Calculated properties

amorphous InGaZnO4 (cooled at 270 K/ps), O atom (bonded to 2 In and 2 Zn; 2.67 Å from the defect) at an O vacancy holding one H (charge +1; as H on metal; the missing O was bonded to 2 In and 1 Zn; nearest metals Zn at 1.9 Å, In at 2.1 Å, In at 2.3 Å, Ga at 3.2 Å and Ga at 3.3 Å)
functional: DFT-r2SCAN
remark: such values missed their lab check; a learned potential made the glass
electric quadrupole coupling constant C_Q of the O-17 nucleus: 3.12 MHz
quadrupole asymmetry parameter η: 0.60